DFT results

dissociative (e,2e) reaction of gas-phase BaF leading to F⁺ and atomic Ba / r²SCAN-D4//ωB97X-D3(BJ) (remark: not checked against measurements) / thermodynamic threshold energy at 0 K: 23.88 eV
beta-N4Si3 in P63/m, complex of hydrogen at an interstitial site and silicon-site phosphorus, ground-state configuration in each charge state / DFT (r2SCAN) (remark: the pair may not be bound; not checked against measurements) / (0/2+) level relative to the valence band maximum: 1.63 eV / pressure derivative of the (+2/0) level position above the valence-band maximum: 10 meV/GPa / pressure dependence of the (+2/0) level depth below EC, d(EC − ET)/dP: 5 meV/GPa
non-crystalline SiO2 with 4.1 surface OH groups per square nanometer, reaction Mo(cht)(CO)3 → Mo(cht)(CO)2* + CO (Mo(cht)(CO)3 = tricarbonyl(cycloheptatriene)molybdenum) at a full inhibitor layer of trimethoxy(propyl)silane (bound by Si(nPr)(OMe)3 + H* → SiC5H13O2* + CH4O; 2.8 per nm²), cell footprint 1.45 nm² / HSE06-D3(BJ)//r²SCAN+rVV10 (remark: not checked against measurements; a structure isn't fully relaxed; from a constrained structure, not a true saddle; one patch of a glass that a learned potential made; the slab has a lower form) / transition-state energy referenced to the reactants at infinite separation: 4.35 eV / barrier height measured from the adsorbed state: 4.98 eV / increase in TS energy caused by the inhibitor, relative to the uninhibited surface, each at its best site: 3.79 eV
elementary step *Al(Me-amd)(CH3) → *Al(Me-amd) + *CH3 over Al/Co-terminated CoAl(110), Me-amd: N,N'-dimethylacetamidinate / optB88-vdW//rev-vdW-DF2 (remark: the same calculation in rev-vdW-DF2 missed its lab check) / activation barrier relative to the adsorbed reactant: 0.23 eV